Computed values

Within HSE, tetragonal Hf1 O4 Ti1 (space group I4_1md) ((001) in-plane biaxial strain of +1.5%) is found to have a calculated direct band gap of 4.066 eV. rhombohedral Al2 Lu1 O6 Sc1 (space group R3) was studied in r²SCAN, where its calculated direct band gap equals 5.329 eV. A 2D sheet of Cd1 Cl4 Mg1 (biaxially strained in plane by +0.75%) was studied in HSE06@PBE, where its calculated direct band gap equals 5.744 eV. Within HSE06@PBE, trigonal Cd2 Pb1 Se4 Zn1 (space group P3m1) (under 6 GPa pressure) is found to have a calculated direct band gap of 1.870 eV.